{"formula": "the reaction H2* → 2 H* on Ru(0001) precovered with 1.3 (Cp) per nm²", "case": "1.59 nm² cell", "xc": "optB88-vdW//rev-vdW-DF2", "remark": "the same calculation in rev-vdW-DF2 missed its lab check on clean surfaces' barriers", "activation barrier relative to the adsorbed reactant [eV]": 0.03, "reverse E_a relative to isolated adsorbed products [eV]": 0.72, "saddle-point energy with respect to the gaseous reactant [eV]": -0.37}
{"formula": "bare W(110)", "case": "C atom (in C8H10O2Ru; bonded to 2 H, C and Ru; one of 2 alike) of reacted tricarbonyl(2,3-dimethylbutadiene)ruthenium (split into C8H10O2Ru (on W) and CO (on W)), coverage 0.88 per nm²", "xc": "r2SCAN ΔSCF on r2SCAN+rVV10 geometries", "remark": "its lab check passed, but had no case like this; other products may be lower; a charge-transfer final state, so the main line may lie higher", "carbon 1s electron binding energy below the Fermi level after calibration against a single experimental peak [eV]": 283.71}
{"formula": "an isolated pair of neutral Br and Sr atoms", "case": "lowest electronic state found, relative to the separate atoms", "xc": "scalar-relativistic CCSD(T)", "remark": "not checked against measurements", "two-body interaction energy at 1.4 Å separation [eV]": 41.91, "two-body interaction energy at 1.5 Å separation [eV]": 29.43, "two-body interaction energy at 1.6 Å separation [eV]": 19.93, "two-body interaction energy at 1.8 Å separation [eV]": 8.071, "two-body interaction energy at 2 Å separation [eV]": 1.797, "two-body interaction energy at 2.2 Å separation [eV]": -1.406}
{"formula": "In-Ga-Zn oxide (amorphous, 2:2:1 metal atomic ratio)", "case": "O atom (bonded to 3 Ga; 3.96 Å from the defect) at interstitial H (charge -1; as a hydroxyl; nearest metals Ga at 2.3 Å, In at 2.5 Å, In at 2.7 Å, In at 2.9 Å and Zn at 3.2 Å)", "xc": "r2SCAN", "remark": "such values missed their lab check; a learned potential made the glass; metals trap two of the electrons, and in HSE06 such forms are almost never as stable as charge +1", "oxygen-17 quadrupolar coupling C_Q [MHz]": 5.12, "asymmetry η_Q of the quadrupole coupling tensor": 0.18}
{"formula": "SiCl4 adsorbed on chlorinated rutile TiO2(110), with 2.6 terminal Cl and 2.6 bridging Cl per nm²", "case": "coverage 0.87 per nm², intact", "xc": "RPA@PBEsol//r2SCAN+rVV10", "remark": "not checked against measurements; depends on the slab's thickness", "E_slab+ads − E_slab − E_ads,free [eV]": -0.43}
{"formula": "InGaZnO₄ in the amorphous state", "case": "Zn atom (bonded to 4 O at 1.91 to 1.99 Å), no defects, quench #1", "xc": "r2SCAN with semicore states", "remark": "such values missed their lab check; a learned potential made the glass", "⁶⁷Zn NQCC (C_Q) [MHz]": 22.7}
{"formula": "InGaZnO4 (R3m) with Al on 6.25% of the Zn sites (7.7×10²⁰ cm⁻³)", "case": "crystal with Ga and Zn in separate layers, periodic array of neutral dopants, at the undoped r2SCAN lattice, no spin-orbit coupling", "xc": "r2SCAN", "remark": "not checked against measurements", "Fermi level relative to the conduction band minimum of the undoped host at the same electron concentration with a jellium background [eV]": 1.003}
{"formula": "NiAl", "sg": "Pm-3m", "case": "free-standing 0.2 nm thick (110) film, 1 atomic layer", "xc": "PBEsol on rescaled r2SCAN geometries", "remark": "not checked against measurements", "formation energy per atom relative to the parent bulk crystal at 0 K [eV per atom]": 1.362, "energy relative to bulk, normalised to the nominal surface area (T = 0 K) [J/m²]": 1.88}
{"formula": "the gas-phase reaction Si2Cl6 + NH3 → Si(SiCl3)Cl2(NH2) + HCl", "xc": "ωB97M(2)//PBE0-D3(BJ)", "remark": "not checked against measurements; the barrier from the reactants' complex may be much higher", "H_TS − ΣH(separated reactants) at 298 K, one step [kJ mol⁻¹]": 44.2}
{"formula": "OH-terminated a-MoO₃ (4.1 OH/nm²) as a model for molybdenum native oxide", "case": "tricarbonyl(trimethylenemethane)ruthenium adsorbed on a full inhibitor layer of (dimethylamino)trimethylsilane (bound by SiMe3(NMe2) + H* → SiC3H9* + C2H7N; 2.7 per nm²), less one molecule per cell,, 1.46 nm² of surface per supercell", "xc": "rev-vdW-DF2//r2SCAN+rVV10", "remark": "not checked against measurements; a structure isn't fully relaxed; one patch of a glass that a learned potential made", "molecular ΔE_ads (negative for binding) [eV]": -0.75}
{"formula": "wurtzite ZnO", "sg": "P63mc", "case": "Cu on Zn's site next to a vacancy of O, in its lowest form at each charge", "xc": "DD-r2SCAN", "remark": "not checked against measurements", "lowest eigenvalue of the elastic dipole tensor in charge state +1, with the Fermi level at the VBM (positive for lattice expansion) [eV]": 8.4, "intermediate principal double-force moment of the defect (elastic dipole, positive = expansive), charge +1, Fermi level at the top of the valence band [eV]": 10.4, "largest principal value of the elastic dipole tensor in charge state +1 with the Fermi level at the VBM (positive for lattice expansion) [eV]": 12.3}
{"formula": "Si(111) surface with each topmost Si atom capped by one OH", "case": "surface O atom (bonded to Si, and to Si of the adsorbate; level with the adsorbate-free surface's top heavy atom) beside the adsorbed product of the step O-H* + SiMe3(NMe2) → O-SiMe3* + HNMe2, adsorbed at a surface density of 0.87 × 10¹⁴ per cm²", "xc": "r2SCAN+rVV10", "remark": "an idealized termination; the product may have lower forms", "bond length d(O-Si) [Å]": 1.63, "O(surface)-Si(adsorbate) bond distance [Å]": 1.65}